DFT results

With r2SCAN meta-GGA, we obtain for O_{i}^{0} in Sc8C3Se3O in R-3m (30 atoms per supercell, pure elements as reference) a formation energy E_f of -5.81 eV.

With DFT (PBEsol), we obtain for Pt_{Cu} (site 2 of 6) in Cu15In4 in P4/mmm (Pt doping level: 3.33%) a density of electronic states g(E) within roughly 0.4 eV on either side of the Fermi level of 0.320 states/eV per atom.

Calculations on V_{Co}^{0} in MnCoPt6 in P4/mmm (32 atoms per supercell, pure elements as reference) with DFT (PBEsol) (remark: not the ground state) yield a formation energy E_f of 0.75 eV.

With HSE06 hybrid DFT, we obtain for O_{i}^{0} in CoPdAs6 in C2/m (32-atom supercell) (remark: doubtful) a density of electronic states g(E) within roughly 0.4 eV on either side of the Fermi level of 0.286 states/eV per atom.

Calculations on Ru substituting for W in 2H-WSe2 in P63/mmc (1 in 8) with r2SCAN+D3(BJ) yield a net μ_spin per cell of 2 μ_B and a largest local magnetic moment (spin contribution) of 0.841 μ_B.

With r2SCAN+D4, we obtain for Te_{Ag}^{0} in RbAg3Te2 in P-3m1 (36-atom supercell) a net μ_spin per cell of 0.949 μ_B and a largest local magnetic moment (spin contribution) of 0.210 μ_B.

Calculations on MgCdZn3Te5 in R3m with DFT (PBEsol) yield a directionally averaged hole effective mass (harmonic mean) of 0.247 m_e, a Voigt–Reuss–Hill shear modulus of 17.90 GPa, a Young's modulus (Voigt–Reuss–Hill average) of 47.38 GPa, an elastic constant C11 of 71.87 GPa and an elastic constant C12 of 31.62 GPa.

Calculations on BaLaZrTiN5 in I4/mmm with PET-MAD-S 1.6 (machine-learned potential) yield a volume of 15.2 Å³ per atom.

With TM, we obtain for NaLiCa2In2F12 in P3 (remark: doubtful: it includes the strain energy of another functional's geometry) a ΔH_mix relative to NaCaInF6 (P3) and LiCaInF6 (P3) of 2.864 meV atom⁻¹.

Calculations on Ga2Al6As6BiSb in Cm with DFT (PBEsol) yield a volume of 24.7 Å³ per atom.

Calculations on B_{i}^{0} in Y6C3Se2 in C2/m (33 atoms per supercell, pure elements as reference) with HSE06 hybrid DFT (remark: doubtful: it includes the strain energy of another functional's geometry) yield a formation energy E_f of 1.18 eV.

Calculations on Ge_{O} (site 1 of 2) in trirutile Ta2VO6 (1 in every 24 substituted) with Hartree-Fock (remark: not the ground state) yield a net μ_spin per cell of 12 μ_B and a largest local magnetic moment (spin contribution) of 2.542 μ_B.

With HSE06 hybrid DFT, we obtain for Sc2PtSn (010) in P2_1/m (6.6 Å thin film) (remark: doubtful: it includes the strain energy of another functional's geometry) a surface formation energy of 1.42 J/m².

Calculations on HfTiCu in P4/nmm with r2SCAN+rVV10 yield a volume of 16.7 Å³ per atom.

With OFR2, we obtain for Ba2Pt6GeAs in R-3m a density of electronic states g(E) within roughly 0.2 eV on either side of the Fermi level of 0.417 states/eV per atom.

Calculations on sodium peroxide in P-6m2 with DFT (PBEsol) yield an elastic constant C44 of 12.66 GPa, a Hill-averaged Poisson ratio of 0.299, a polycrystalline longitudinal elastic wave velocity vl of 5.505 km s⁻¹, a polycrystalline shear wave velocity of 2.947 km s⁻¹ and a θD^el of 419.1 K.

With HSE06 hybrid DFT, we obtain for CsCl-type LuCd a theoretical Eg of 0.00 eV.

With DFT (PBEsol), we obtain for CdHg4Se2Te3 (11-20) in R3m (9.0 Å thin film) a surface formation energy of 0.17 J/m².

Calculations on Sc2SiSe (11-20) in R-3m (3.8 Å thin film) with DFT-LDA yield an ionisation energy of 4.52 eV.

With Stillinger-Weber (force field), we obtain for the (100) surface of Cd3Hg2S4Se in I-4m2 (8.3 Å film) a surface formation energy of 0.78 J/m².

With r2SCAN meta-GGA, we obtain for RuRhFe2P4 in Pm a theoretical Eg of 0.00 eV.

Calculations on Au_{Zn} in Nb4ZnC2P in P-6m2 (1 in every 4 substituted) with TASK yield a density of electronic states g(E) within roughly 0.4 eV on either side of the Fermi level of 0.292 states/eV per atom.

Calculations on Sc3Se in Cmcm with HSE06 hybrid DFT yield a theoretical Eg of 0.00 eV.

Calculations on barium trisulfide (100) in Aea2 (10.3 Å thin film) with DFT-LDA yield an ionisation energy of 4.44 eV.